Compound	Symmetry	System	Theory	Adsorption energy of whole CH4 in r2SCAN [eV]
rhombohedral Rh₃S₈	R3̄, no. 148	(101̄1) slab	DFT (r2SCAN)	-0.10
monoclinic MgAl₂SiN₄	Pc, no. 7	(010) slab	DFT (r2SCAN)	-0.22
monoclinic HgZn₂Se₃	Cc, no. 9	(010) slab	DFT (r2SCAN)	-0.09
triclinic Mg₃Hf₅O₁₃	P1̄, no. 2	(001) slab	DFT (r2SCAN)	-0.21
orthorhombic Sr₂Ge	-	(010) slab	DFT (r2SCAN)	-0.14
SrO	P-3m1	(11-222) surface	DFT (r2SCAN)	-0.20
tetragonal La₃Tl₂	P4/mbm, no. 127	(001) slab	DFT (r2SCAN)	-0.11
CaHf31C16N16	R3m	(10-11) surface	DFT (r2SCAN)	-0.14
cubic La₃Tl	Pm3̄m, no. 221	(110) slab	DFT (r2SCAN)	-0.20
monoclinic Y₈(CN₂)₃N₆	P2₁/m, no. 11	(101) slab	DFT (r2SCAN)	-0.20
LiThCu4	Cmmm	(110) surface	DFT (r2SCAN)	-0.18
monoclinic ZrW₂O₆	P2₁/c, no. 14	(111̄) slab	DFT (r2SCAN)	-0.55
tetragonal Pd₄Se	P4̄2₁c, no. 114	(100) slab	DFT (r2SCAN)	-0.28
hexagonal Rh₅Ge₃	P6₃/mcm, no. 193	(0001) slab	DFT (r2SCAN)	-0.41
tetragonal Hf₂Pt₂In	P4₂/mnm, no. 136	(101) slab	DFT (r2SCAN)	-0.20
cubic Si₇C	P4̄3m, no. 215	(100) slab	DFT (r2SCAN)	-0.06
orthorhombic TaReBe	Cmcm, no. 63	(021) slab	DFT (r2SCAN)	-0.34
orthorhombic La₂NiBi	Pnma, no. 62	(101) slab	DFT (r2SCAN)	-0.15
cubic Li₄Ir₇As₆	Im3̄m, no. 229	(211) slab	DFT (r2SCAN)	-0.18
orthorhombic Ca₃ZrTi₂N₆	Pmmn, no. 59	(001) slab	DFT (r2SCAN)	-0.23
full-Heusler Ni₂HfSn	-	(110) slab	DFT (r2SCAN)	-0.27
orthorhombic Ba₄Zn₅As₄O₃	C222₁, no. 20	(021) slab	DFT (r2SCAN)	-0.17
rhombohedral Li₈ThO₆	R3̄, no. 148	(0001) slab	DFT (r2SCAN)	-0.09
tetragonal SrNiRhGa₂	P4/nmm, no. 129	(001) slab	DFT (r2SCAN)	-0.12
cubic Ca₆TaO₈	Fm3̄m, no. 225	(111) slab	DFT (r2SCAN)	-0.51
monoclinic Sr₁₁Ta₃O₁₈	C2/c, no. 15	(100) slab	DFT (r2SCAN)	-0.20
trigonal LiIrCuZn₃	P3m1, no. 156	(112̄0) slab	DFT (r2SCAN)	-0.11
orthorhombic Y₅Rh₂Pt₂	Pnma, no. 62	(010) slab	DFT (r2SCAN)	-0.11
tetragonal PdSe	P4₂/mbc, no. 135	(100) slab	DFT (r2SCAN)	-0.08
orthorhombic Y₂ThRu	Pnma, no. 62	(010) slab	DFT (r2SCAN)	-0.15
orthorhombic LuNiIn₂	Cmcm, no. 63	(010) slab	DFT (r2SCAN)	-0.27
orthorhombic Sr₂Ga₃Ge	Fmmm, no. 69	(111) slab	DFT (r2SCAN)	-0.16